First-principles data

Q: What does r2SCAN give for Cl substituting for Si at the metastable form of the coincidence interface of Si-terminated NiSi2(111) with O-terminated α-quartz SiO2(0001) (most stable site, one solute atom per 0.88 nm², matched at 7:4 surface cells, rotated by 19.1°, SiO2 strained by 2.4% and 2.4%) (remark: an idealized interface, with no sites tried inside the SiO2; the partner has distorted; the clean interface may be only metastable)?
A: The shortest Cl-Si distance from the solute is 2.17 Å, the shortest Cl-O distance from the solute is 2.83 Å, the shortest Cl-Ni distance from the solute is 2.90 Å, the Bader charge of the Cl solute is -0.77 e and the Voronoi volume of the Cl solute is 25.3 Å³.